Simulation summary

Cu$_3$Ir$_4$Ge$_2$ (space group #164), keeping the Cu$_3$Co$_4$Ge$_2$ lattice | MS0 | density of states within about 0.2 eV of the Fermi energy: 0.461 states/eV per atom